[r2SCAN+rVV10//rev-vdW-DF2] OH_ads → H_ads + O_ads on O-precovered Mo(110), with 10.7 × 10^14 O atoms/cm² already on the surface, 1.12 nm² cell (remark: not checked against measurements; the layer rearranges into a lower form than its reference; the layer has a lower arrangement that the search missed): reaction energy for separately adsorbed reactants and products = -0.54 eV
[rev-vdW-DF2//r2SCAN+rVV10] bare Ir(111), reaction Ru(tmm)(CO)3 → Ru(tmm)(CO)2* + CO* (Ru(tmm)(CO)3 = tricarbonyl(trimethylenemethane)ruthenium), 1.02 nm² cell (remark: not checked against measurements): reaction energy before product desorption, relative to the separated reactants, with the surface annealed = -3.61 eV